Computed values

* AsP2Ta3(11-20) slab (P-6m2, No. 187), 8.3 Å film: HISS (remark: doubtful: it includes the strain energy of another functional's geometry) surface formation energy 2.71 J/m^2
* BCdLiO3(001) slab (P-1, No. 2), 16.5 Å film: HSE surface formation energy 0.30 J/m^2
* In3GaP3Sb (Amm2), (010) surface, 20.9 Å film: GGA-PBEsol surface formation energy 0.71 J/m^2
* Ca2HN(11-20) slab (R-3m, No. 166), 14.1 Å film: LDA (remark: doubtful: it includes the strain energy of another functional's geometry) surface formation energy 1.29 J/m^2
* MgRu6V5(001) slab (Immm, No. 71), 6.3 Å film: HSE (remark: doubtful: it includes the strain energy of another functional's geometry) surface formation energy 3.04 J/m^2
* Mn3Rh2Pt (P-3m1), (10-10) surface, 7.4 Å film: PET-OMat-S (machine-learned potential) surface formation energy 2.03 J/m^2
* AgCl2Cs(100) slab (P4/nmm, No. 129), 7.4 Å film: PET-OMAD-S (machine-learned potential) surface formation energy 0.18 J/m^2
* InRu4Sc5(110) slab (P4/mmm, No. 123), 9.1 Å film: r²SCAN surface formation energy 1.85 J/m^2
* Sc3PdAg2 (P4/mmm), (101) surface, 9.5 Å film: GGA-PBEsol surface formation energy 1.53 J/m^2
* BRh6Sc2(111) slab (Fm-3m, No. 225), 13.7 Å film: HSE (remark: doubtful: it includes the strain energy of another functional's geometry) surface formation energy 2.27 J/m^2
* Al4Co2NbRu3(110) slab (P4mm, No. 99), 4.2 Å film: GGA-PBEsol surface formation energy 2.41 J/m^2
* Sr2ScBiO6 (P21/c), (010) surface, 8.7 Å film: GGA-PBEsol surface formation energy 1.19 J/m^2
* PuRh3(111) slab (Pm-3m, No. 221), 9.1 Å film: HSE (remark: doubtful: it includes the strain energy of another functional's geometry) surface formation energy 1.27 J/m^2
* A-type O3Y2(10-11) slab (P-3m1, No. 164), 16.6 Å film: r2SCAN+D3(BJ) surface formation energy 2.31 J/m^2 [measured: O3Y2 (cubic, Ia-3): mean surface energy 1.66 J/m² (surface enthalpy)]
* CdNaS3Sb(110) slab (C2/c, No. 15), 8.5 Å film: SOGGA surface formation energy 0.38 J/m^2
* CaRuAsF (P4/nmm), (101) surface, 10.8 Å film: GGA-PBEsol surface formation energy 1.21 J/m^2